LiTlCr₄O₉ [No. 12]
functional: PBE+U
largest local magnetic moment (spin contribution): 2.840 Bohr magnetons

Ba₂ZrPbO₆ [No. 123], biaxial ε_∥ = -0.5%, (110) plane
functional: vdW-DF-C09
remark: doubtful
orientationally averaged effective hole mass (harmonic average): 1.169 m0

LiIr₂Sn [No. 225]
functional: DFT (LDA)
ΔH_f: -0.22 eV per atom

ordered InP₀.₅As₀.₅ [No. 31]
functional: DFT-PBEsol
ρ_calc: 5.204 g/cm³
nearest-neighbor distance averaged over all atoms: 2.568 Å